Formula; Symmetry; Theory; Result
LaScGa3; Cmcm; DFT (r2SCAN); g(EF) 0.39 per eV per atom
TlNa2KCl4; No. 10; r2SCAN+rVV10; "b-axis electron effective mass 0.57 mₑ; effective mass mn* for electrons 9° away from [101] 0.62 mₑ; effective mass mn* for electrons 12° away from [10−1] 3.1 mₑ"
SnRuMnTa; No. 216; DFT (r2SCAN); "first-order pressure coefficient of the electronic gap -6.7 meV/GPa; calculated dE_g/d ln V 1.59 eV; calculated slope of the minimum direct gap vs. ln(V/V0) -0.41 eV; bulk modulus 235 GPa"
Bi4In2MgBa2; No. 12; r2SCAN+rVV10; "perceptual lightness L* 75; CIELAB a* -1; b* 1; chroma in the CIE L*a*b* colour space 2"